Calculated properties

According to GGA-PBEsol, tin replacing aluminum (next to 2 As and 2 P) in orthorhombic Ga₂Al₂PAs₃ (Amm2) (1 out of 8) (remark: doubtful) has a ΔE_sub of 1.6 eV.

At the r²SCAN+D3(BJ) level, In substituting for Cd (site 1 of 2) in MgCd2Sn3O6 (P1) (1 in 4) shows a ΔE_sub of 0.7 eV.

According to PET-OMat-S (machine-learned potential), tantalum replacing molybdenum in D019 MoIr₃ (1 out of 6) has a ΔE_sub of -1.3 eV.

At the PET-OMAD-S (machine-learned potential) level, Ga substituting for Hg in Cd2HgZnTe4 (R3m) (1 in 4) shows a ΔE_sub of -0.1 eV.

At the PET-OMAD-S (machine-learned potential) level, yttrium replacing scandium in cubic Sc₂Ir₆B (Fm3̄m) (1 out of 8) shows a ΔE_sub of 0.5 eV.

According to rev-vdW-DF2, tantalum replacing hafnium in tetragonal Hf₂Si (I4/mcm) (1 out of 16) (remark: doubtful: it includes the strain energy of another functional's geometry) has a ΔE_sub of 0.3 eV.

At the HSE level, Te substituting for Br (site 2 of 5) in CsHf2Br9 (P2/c) (1 in 36) shows a ΔE_sub of 2.6 eV.

According to vdW-DF2, gallium replacing silicon in tetragonal Ag₃SiTe₄ (I4̄2m) (1 out of 5) (remark: doubtful: it includes the strain energy of another functional's geometry) has a ΔE_sub of -0.5 eV.

At the HSE level, Al substituting for Hg (site 1 of 2) in Cd4Hg2SSe5 (R3) (1 in 4) (remark: doubtful: it includes the strain energy of another functional's geometry) shows a ΔE_sub of -0.6 eV.

According to MACE-MPA-0 (machine-learned potential), selenium replacing tellurium (3-fold site) in orthorhombic BaScAuTe₃ (Cmcm) (1 out of 18) has a ΔE_sub of -0.4 eV.

At the PET-OMat-S (machine-learned potential) level, Gd substituting for Nd in NdCoSi3 (I4mm) (1 in 5) shows a ΔE_sub of -0.1 eV.

According to PET-OMat-S (machine-learned potential), chlorine replacing tellurium (site 2 of 2) in triclinic Ga₈Te₂Se₅S (P1) (1 out of 4) (remark: doubtful: it includes the strain energy of another functional's geometry) has a ΔE_sub of -0.8 eV.

At the GGA-PBEsol level, potassium replacing cesium in tetragonal CsMg₂Zn₂As₃ (P4̄m2) (1 out of 4) shows a ΔE_sub of 0.3 eV.

According to PET-OMat-S+D3(BJ) (machine-learned potential), nitrogen replacing carbon in monoclinic BaCF (C2/m) (1 out of 8) has a ΔE_sub of -1.7 eV.

According to HSE, antimony replacing cobalt in C15 TaCo₂ (Fd3̄m) (1 out of 16) (remark: doubtful: the cells may be in different spin or electronic states, so their differences needn't come from the stated change) has a ΔE_sub of -1.1 eV.

According to GGA-PBEsol, Ag substituting for Ir in SrIr2Ge2 (I4/mmm) (1 in 10) has a ΔE_sub of 1.5 eV.

According to BEEF-vdW, Sb substituting for As (site 1 of 3) in Mo4As3P (Pm) (1 in 12) (remark: doubtful: it includes the strain energy of another functional's geometry) has a ΔE_sub of 1.1 eV.

At the GGA-PBEsol level, selenium replacing bromine in tetragonal KHBr₂ (I4/mcm) (1 out of 16) shows a ΔE_sub of 2.5 eV.

At the r²SCAN+SOC level, aluminum replacing mercury (site 2 of 2) in orthorhombic CdHg₃Zn₄Te₈ (Pmm2) (1 out of 6) (remark: doubtful: it includes the strain energy of another functional's geometry) shows a ΔE_sub of 0.3 eV.

At the WC level, aluminum replacing zinc in hexagonal YRh₂Zn₃ (P6/mmm) (1 out of 18) (remark: doubtful: it includes the strain energy of another functional's geometry) shows a ΔE_sub of -0.7 eV.

At the r²SCAN+rVV10 level, zirconium replacing niobium in trigonal Nb₂C (P3̄m1) (1 out of 18) shows a ΔE_sub of 0.0 eV.

At the GGA-PBEsol level, nickel replacing zinc in tetragonal ZnTa₂O₆ (P4₂/mnm) (1 out of 4) shows a ΔE_sub of 1.7 eV.

According to r²SCAN, yttrium replacing zirconium in C15 ZrCr₂ (Fd3̄m) (1 out of 8) has a ΔE_sub of 1.7 eV.

According to r²SCAN+rVV10, lithium replacing titanium in monoclinic ordered Zr₀.₅Ti₀.₅Te₂ (P2/m) (1 out of 4) has a ΔE_sub of 1.9 eV.

At the MS1 level, Nb substituting for V in VIr2Co (P4/mmm) (1 in 8) (remark: doubtful: it includes the strain energy of another functional's geometry) shows a ΔE_sub of 0.0 eV.

According to vdW-DF-cx, silver replacing copper in orthorhombic MgCuO₂ (Cmme) (1 out of 8) (remark: doubtful: it includes the strain energy of another functional's geometry) has a ΔE_sub of 1.3 eV.

According to GGA-PBEsol, barium replacing rubidium in tetragonal RbCaH₂F (P4/mmm) (1 out of 6) has a ΔE_sub of 0.0 eV.

At the r²SCAN level, C substituting for N (6-fold site) in Ba2VN3 (Cmcm) (1 in 18) shows a ΔE_sub of 3.2 eV.

At the GGA-PBEsol level, platinum replacing germanium in trigonal NbGe₂ (P3₂12) (1 out of 18) shows a ΔE_sub of 0.4 eV.

According to MACE-MPA-0 (machine-learned potential), lead replacing tin in orthorhombic CuSbSnS₄ (Imma) (1 out of 4) has a ΔE_sub of 0.5 eV.

At the HSE level, tantalum replacing niobium in hexagonal ZrNbAlC (P6₃mc) (1 out of 8) shows a ΔE_sub of 0.0 eV.

According to r²SCAN, copper replacing zinc in lithium niobate-type ZnGeO₃ (1 out of 8) has a ΔE_sub of 2.5 eV.